Calculated properties

a mean-field microkinetic model on rev-vdW-DF2 (worse than guessing on published processes) gives ruthenium thermal ALD on the Ru(0001) surface by alternating RuOF4 and SiH4 pulses (doses: 10 Pa for 2 s then 100 Pa for 10 s, with 5 s purges) (remark: this model missed its lab check; some by-products' volatility is assumed; no growth of Ru, with solid SiO2 favoured; that may be false, as this functional puts deposition too far uphill) a net Ru growth per cycle at 200 °C of 0.00 atoms/nm² and a net Ru growth per cycle at 300 °C of 0.00 atoms/nm².